formula  symmetry  system  functional  longest distance from At to its first shell of neighbours [Å]  strain normal to the (100) plane [%]
Li3Cs2At5  C2/m  +2.4% biaxial strain in the (100) plane  DFT-HSE06  2.890  -2.103